Compound & Space group & System & Method & Remark & Result \\
\hline
Cs2LiCrBr6 (10-10) surface & P-3m1 & thickness t = 6.4 Å & HSE06 hybrid DFT & - & calculated band gap 2.94 eV \\
Zr3CoAl3Sn2 (10-10) surface & P-62m & thickness t = 6.0 Å & HSE06 hybrid DFT & - & net moment 0.02 μB per atom \\
La2Mn2O3Se2 & I4/mmm & (100) surface, 4.0 Å film & r2SCAN meta-GGA & not the ground state & surface energy 0.76 J/m² \\
Au3Ag3Ga & P63/m & - & r2SCAN meta-GGA & - & density of states within about 0.4 eV of the Fermi level 0.268 states/eV per atom \\
CsFeS2O8 & P-3 & neutral S-site vacancy (V_S), cell size N_atoms = 36 & DFT-LDA & not the ground state & net spin moment of the cell 15 μB; largest spin moment on one atom 4.126 μB \\
ordered Hg0.5Zn0.5S (010) surface & Cm & thickness t = 5.9 Å & r2SCAN meta-GGA & - & ionization potential 6.01 eV \\
Cr2InCl6 (11-20) surface & P-31m & thickness t = 9.3 Å & DFT-LDA & - & ionization potential 5.59 eV \\
SrPdF6 (11-20) surface & R-3m & thickness t = 10.9 Å & HSE06 hybrid DFT & - & ionization potential 10.18 eV \\
AgCuAl (010) surface & P21/m & thickness t = 11.0 Å & WC & doubtful & work function 4.60 eV \\
Nb2V3Mo2 (0001) surface & R-3m & thickness t = 6.2 Å & r2SCAN meta-GGA & - & net moment 0.81 μB per atom \\
MnCo3Ni4Al8 & I4/mmm & - & GGA-PBEsol & - & bulk modulus 181 GPa \\
Mg3ZnW4O16 & C2 & - & HSE06 hybrid DFT & - & calculated band gap 4.76 eV \\